DFT results

We ran HSE06 on r²SCAN geometries on a Ga atom (bonded to 5 O; 3.54 Å from the defect) at an O vacancy (charge +2; the missing O was bonded to 2 Ga and 1 Zn; nearest metals Ga at 2.1 Å, Zn at 2.1 Å, Ga at 2.5 Å, Zn at 2.8 Å and Ga at 3.1 Å) in a-GaZnO (Ga:Zn = 2:1) (remark: such values missed their lab check; a learned potential made the glass; includes a lasting rearrangement of the glass) and found that its quadrupole coupling C_Q of ⁷¹Ga is 32.8 MHz. When dissolved Sb in titanium (P6<sub>3</sub>/mmc) is calculated with r²SCAN (remark: this method missed its lab check on differences between solutes), the equilibrium activation energy of diffusion by vacancies, from its most stable site is 2.79 eV.